Simulation summary

GGA-PBEsol predicts that a (10-10) slab of ZnO (about 8 Å thick, with Se for the outermost O) has a mean density of states in a window of roughly ±0.2 eV centred on E_F of 0.141 states/eV per atom. GGA-PBEsol gives the (0001) face of hexagonal LiZn3 in P6_3/mmc (8.7 Å film) a mean density of states in a window of roughly ±0.2 eV centred on E_F of 0.317 states/eV per atom. PBEsol+D3 predicts that the (11-20) face of trigonal GeSi3C3Sn in P3m1 (5.1 Å film) has a mean density of states in a window of roughly ±0.2 eV centred on E_F of 0.420 states/eV per atom. GGA-PBEsol predicts that tetragonal CuO in P4_2/mmc has a mean density of states in a window of roughly ±0.2 eV centred on E_F of 0.546 states/eV per atom and a ⟨v_F⟩ of 3.062 10⁵ m/s. GGA-PBE gives a (100) slab of SnSb (about 9 Å thick) a mean density of states in a window of roughly ±0.2 eV centred on E_F of 0.437 states/eV per atom. GGA-PBE predicts that the (100) face of orthorhombic ZrCoH3 in Cmcm (5.3 Å film) has a mean density of states in a window of roughly ±0.2 eV centred on E_F of 0.445 states/eV per atom, a spin polarisation near the Fermi level of 5.16 % and a largest atomic spin magnetic moment of 0.971 μ_B. r²SCAN gives a (111) slab of Ir2P (about 10 Å thick) a mean density of states in a window of roughly ±0.2 eV centred on E_F of 0.306 states/eV per atom. GGA-PBEsol gives the (001) face of orthorhombic WMo2 in Cmcm (8.9 Å film) a mean density of states in a window of roughly ±0.2 eV centred on E_F of 0.904 states/eV per atom. WC predicts that the (110) face of cubic LiPd2Sb in Fm-3m (11.3 Å film) has a mean density of states in a window of roughly ±0.2 eV centred on E_F of 0.416 states/eV per atom. DFT-LDA gives a (001) film of TaAl12 (about 8 Å thick) (remark: doubtful) a mean density of states in a window of roughly ±0.2 eV centred on E_F of 0.403 states/eV per atom. GGA-PBE gives the (11-20) face of trigonal CoNiAs2 in P-3m1 (9.0 Å film) a mean density of states in a window of roughly ±0.2 eV centred on E_F of 0.616 states/eV per atom. r²SCAN predicts that the (100) face of tetragonal GdRuPdSi2 in I-4m2 (8.2 Å film) (remark: doubtful) has a mean density of states in a window of roughly ±0.2 eV centred on E_F of 0.528 states/eV per atom. r²SCAN predicts that the (100) surface of FeCoNi in I4mm (4.9 Å film) has a mean density of states in a window of roughly ±0.2 eV centred on E_F of 0.923 states/eV per atom, a spin polarisation near the Fermi level of -64.94 % and a largest atomic spin magnetic moment of 3.056 μ_B. DFT-LDA predicts that the (110) face of zinc-blende TaC (15.3 Å film) has a mean density of states in a window of roughly ±0.2 eV centred on E_F of 0.374 states/eV per atom. GGA-PBEsol gives the (010) surface of Ta2NbP3 in Amm2 (6.6 Å film) (remark: doubtful: the cells may differ in a second way, such as a distortion that only some of them made, so their differences needn't come from the stated change) a mean density of states in a window of roughly ±0.2 eV centred on E_F of 0.569 states/eV per atom. rev-vdW-DF2 gives orthorhombic TiTaNbC3 in Imm2 a mean density of states in a window of roughly ±0.2 eV centred on E_F of 0.326 states/eV per atom. RPBE gives the (11-20) surface of WC-type VN in P-6m2 (5.5 Å film) a mean density of states in a window of roughly ±0.2 eV centred on E_F of 0.797 states/eV per atom. r²SCAN predicts that a (100) slab of ordered Zr0.5Ti0.5Si (about 7 Å thick (on the ordered crystal's own axes)) has a mean density of states in a window of roughly ±0.2 eV centred on E_F of 0.534 states/eV per atom. DFT-LDA predicts that a sheet of VSSe in P3m1 (1 layer) (remark: doubtful) has a mean density of states in a window of roughly ±0.2 eV centred on E_F of 0.884 states/eV per atom. GGA-PBEsol predicts that rhombohedral ZnSiS3 in R3m has a mean density of states in a window of roughly ±0.2 eV centred on E_F of 0.234 states/eV per atom. GGA-PBE predicts that the (001) face of monoclinic Co2Cu in P2/m (18.2 Å film) has a mean density of states in a window of roughly ±0.2 eV centred on E_F of 1.048 states/eV per atom, a spin polarisation near the Fermi level of -70.39 % and a largest atomic spin magnetic moment of 1.718 μ_B. r²SCAN predicts that the (010) face of orthorhombic ordered Hf0.8Zr0.2N in Immm (4.5 Å film) has a mean density of states in a window of roughly ±0.2 eV centred on E_F of 0.466 states/eV per atom. GGA-PBEsol predicts that the (100) face of tetragonal BaFe2PAs in I4mm (7.7 Å film) (remark: doubtful) has a mean density of states in a window of roughly ±0.2 eV centred on E_F of 1.455 states/eV per atom. r²SCAN predicts that the (100) face of tetragonal WRuN in P4/nmm (4.2 Å film) has a mean density of states in a window of roughly ±0.2 eV centred on E_F of 0.665 states/eV per atom. DFT-LDA gives the (0001) face of C40 NbSi2 in P6_222 (4.4 Å film) a mean density of states in a window of roughly ±0.2 eV centred on E_F of 0.560 states/eV per atom. revPBE predicts that orthorhombic CrZn2Te3 in Imm2 has a mean density of states in a window of roughly ±0.2 eV centred on E_F of 0.421 states/eV per atom, a spin polarisation near the Fermi level of 100 % and a largest atomic spin magnetic moment of 3.402 μ_B. rev-vdW-DF2 predicts that monoclinic HfSnSe2Te2 in Pm has a mean density of states in a window of roughly ±0.2 eV centred on E_F of 0.275 states/eV per atom. DFT-LDA predicts that the (001) face of tetragonal AgCu in P4/nmm (14.3 Å film) has a mean density of states in a window of roughly ±0.2 eV centred on E_F of 0.307 states/eV per atom. GGA-PBEsol predicts that tetragonal ordered Ta0.5Nb0.5C in P4/mmm has a mean density of states in a window of roughly ±0.2 eV centred on E_F of 0.335 states/eV per atom and a ⟨v_F⟩ of 8.660 10⁵ m/s. r²SCAN predicts that the (10-10) face of hexagonal Pd2As in P-62m (17.3 Å film) has a mean density of states in a window of roughly ±0.2 eV centred on E_F of 0.445 states/eV per atom. r²SCAN predicts that the (110) face of alpha-W (4.5 Å film) has a mean density of states in a window of roughly ±0.2 eV centred on E_F of 0.887 states/eV per atom. GGA-PBE gives the (001) face of orthorhombic Ta3V2C5 in Immm (7.7 Å film) a mean density of states in a window of roughly ±0.2 eV centred on E_F of 0.525 states/eV per atom.